cubic iridium [Fm-3m], constant hydrostatic P = 8 GPa, tension ∥ [111], other σij relaxed, σ and ε referenced to the state under P alone; r2SCAN (remark: not checked against measurements; approximate; only a few wavevectors were tested); Cauchy stress at the first lattice instability (soft-phonon type): 42.3 GPa; engineering strain at which the crystal first becomes unstable in tension: 7.9 %
cubic ruthenium monoaluminide [Pm-3m], (110) equi-biaxial tensile straining with free Poisson relaxation perpendicular to the plane; r2SCAN (remark: not checked against measurements; run without spin, though a magnetic state lies lower at the highest stress; approximate; only a few wavevectors were tested); Cauchy stress at the first lattice instability (soft-phonon type): 20.6 GPa; biaxial ε_eng at instability onset: 7.1 %
orthorhombic titanium disilicide [Fddd], C54-type structure, setting with b < a < c, [001] tensile loading, remaining stresses relaxed to zero; r2SCAN (remark: not checked against measurements; approximate; only a few wavevectors were tested); ideal strength (true stress, limited by elastic instability): 23.2 GPa; engineering strain at which the crystal first becomes unstable in tension: 8.4 %
rhombohedral lithium metatantalate [R3c], LiNbO3-type, (11-20)[1-100] shear, other stress components relaxed; r2SCAN (remark: not checked against measurements; approximate; only a few wavevectors were tested); ideal strength (true stress, limited by elastic instability): 11.8 GPa; engineering shear strain at which the crystal first becomes unstable: 17.2 %
Al [Fm-3m], under a constant hydrostatic tension of 2 GPa, in shear on (111) along [11-2], other stresses relaxed, stress and strain counted from the hydrostatic state; r2SCAN (remark: not checked against measurements; approximate; only a few wavevectors were tested); Cauchy stress at the first lattice instability (soft-phonon type): 3.59 GPa; engineering shear strain at which the crystal first becomes unstable: 15.3 %
cubic tantalum monocarbide [Fm-3m], tensile loading in the [100] direction, uniaxial stress state; r2SCAN (remark: not checked against measurements; approximate; only a few wavevectors were tested); Cauchy stress at the first lattice instability (soft-phonon type): 26.8 GPa; engineering strain at which the crystal first becomes unstable in tension: 5.0 %